DFT results

1. bare Ni(111), ordered monolayer of the amine C6H7N (R-NH2 → RNH2*, R = phenyl), 3.21 molecules per nm², 1 per cell: optB88-vdW on rev-vdW-DF2 geometries (remark: not checked against measurements; uncertain by about 0.2 μB) FM slab spin moment difference, coated minus uncoated -0.2 μB per molecule